Calculated properties

Ir3LaGe2 (P6/mmm) was studied in DFT-r2SCAN, where its formation energy per atom equals -0.73 eV atom⁻¹.

Within HSE06+D3, Cd4Te2SeS (I-42m) is found to have a mean atomic volume of 29.6 Å³ per atom.

half-Heusler SnPtTi was studied in DFT-r2SCAN, where its crystallographic density Dx equals 10.14 g/cc, its formation energy ΔEcp relative to the most competing phases equals -259 meV per atom and its atomization energy per atom equals 5.48 eV atom⁻¹.

Within DFT-r2SCAN, Sc3UN4 (I4/mmm) is found to have a crystallographic density Dx of 7.26 g/cc, a formation energy ΔEcp relative to the most competing phases of 47 meV per atom, an atomization energy per atom of 6.55 eV atom⁻¹ and a total DOS at the Fermi energy of 0.45 per eV per atom.

Within r2SCAN+rVV10, AgAl3As2Te2 (P-4m2) is found to have a crystallographic density Dx of 4.69 g/cc, a formation energy ΔEcp relative to the most competing phases of 32 meV per atom and an atomization energy per atom of 3.66 eV atom⁻¹.

a Cr4Al3Mg4SbS16(1 0 0) slab (P2/m) was studied in DFT-r2SCAN (remark: may be polar), where its surface formation energy equals 0.77 J m⁻².

FeMn4Ge (P-6m2) was studied in DFT-r2SCAN, where its crystallographic density Dx equals 6.91 g/cc, its formation energy ΔEcp relative to the most competing phases equals 111 meV per atom, its atomization energy per atom equals 3.58 eV atom⁻¹ and its total DOS at the Fermi energy equals 0.62 per eV per atom.

Within r2SCAN+rVV10, the (11-3) surface of Y2Zr3Ge4 (P21/c) is found to have a surface formation energy of 1.80 J m⁻².

Ti6ON2 (Pnnm) was studied in DFT-r2SCAN, where its formation energy per atom equals -1.62 eV atom⁻¹.

Within DFT-r2SCAN, RuTcHf2 (Fm-3m) (spin-unpolarized) is found to have a formation energy per atom of -0.70 eV atom⁻¹.

MgCdZn2Se4 (I-4) was studied in r2SCAN+rVV10, without spin-orbit coupling, at 300 K, where its electron density-of-states effective mass equals 0.15 m0 and its hole density-of-states effective mass equals 2.15 m0.

WTaAgO6 (R3) was studied in r2SCAN+U, where its formation energy per atom equals -2.25 eV atom⁻¹.

Within DFT-HSE06, Sn2Ge2O7 (P-1) is found to have a Nv*K* (electrons, HSE06) of 1.4, a me* (HSE06, lightest direction) of 0.86 m0, a largest principal electron effective mass (HSE06) of 3.48 m0, a smallest HSE06-calculated vertical energy difference between the electron band and the next band near the CB edge of 0.27 eV, an assured n-type complexity factor calculated with the HSE06 hybrid functional of 1.4 and an assured DOS mass md* for electrons from HSE06 of 1.67 m0.

GaGe6Te8 (R-3) was studied in r2SCAN+rVV10, where its formation energy per atom equals 0.00 eV atom⁻¹.

In3Y9O2 (P-3m1) was studied in DFT-r2SCAN, where its crystallographic density Dx equals 5.81 g/cc, its formation energy ΔEcp relative to the most competing phases equals 36 meV per atom, its atomization energy per atom equals 4.77 eV atom⁻¹ and its total DOS at the Fermi energy equals 0.53 per eV per atom.

Within r2SCAN+rVV10, AlMoB MAB phase (Cmcm) is found to have a net spin moment of 0.00 μB per atom.